Calculated properties

Formula; Space group; Functional; Average distance from Zr to its 2 nearest neighbors [Å]
hafnium zirconium aluminum nitride Hf2ZrAlN; Cmc2_1, orthorhombic; r²SCAN; 2.279